First-principles data

PET-OMat-S (machine-learned potential) run on CeCuGe [#194] finished: softest optical mode frequency at q = 0 (negative if unstable) = 55.82 cm⁻¹
r²SCAN run on lithium hexafluoroarsenate(V) [#12] (remark: doubtful) finished: hole eff. mass (directional harmonic avg.) = 3.805 mₑ
r²SCAN run on Cs3F2H [#164] finished: D_calc = 4.235 g cm⁻³, mean nearest-neighbour (NN) spacing = 3.039 angstrom, a-axis length = 4.316 angstrom, c-axis lattice parameter = 10.64 angstrom, mean distance d_avg of the 6 nearest atoms from the Cs site = 3.059 angstrom
rVV10 run on Br5CaClMn [#1] finished: net spin moment = 0.38 Bohr magnetons per atom
r²SCAN run on Al3CoCuNi [#38] finished: D_calc = 5.896 g cm⁻³, mean nearest-neighbour (NN) spacing = 2.399 angstrom, a-axis length = 3.882 angstrom, b-axis lattice constant = 3.961 angstrom, c-axis lattice parameter = 9.602 angstrom, mean distance d_avg of the 13 nearest atoms from the Co site = 2.618 angstrom
r²SCAN run on O4Y2Zn [#227] finished: static dielectric constant ε0 = 16.4
HISS run on In2Au3P5 [R3m] finished: electronic DOS in a window of about ±0.2 eV centered on the Fermi energy = 0.418 states/eV per atom
GGA-PBEsol run on AgAu2PSe4 [#23], at 1.5 GPa (remark: without LO-TO splitting) finished: highest phonon wavenumber at q = 0 (without LO–TO splitting) = 401 cm⁻¹